Crystal & Case & Functional & Remark & Infrared intensity (per cell, field normal to the surface) [km/mol] \\
\hline
α-cristobalite SiO2(101) surface with 4.9 single silanol groups per nm² & band of the O-H stretch of weakly hydrogen-bonded OH bonded to Si (the lower in wavenumber of 2 such; 4 modes per cell) at the reacting site before the step O-H* + RuCpEt(CO)2 → O-Ru(C5H5)(CO)2* + C2H6, cell area 1.6 nm² & r2SCAN+rVV10 & not checked against measurements & 71 \\